DFT results

Formula  Symmetry  Functional  Result
GeCoSi  F4̄3m  LDA  volume 13.1 Å³ per atom
Fe₂Pt₃Ni  P2/m  PBE  theoretical band gap 0.00 eV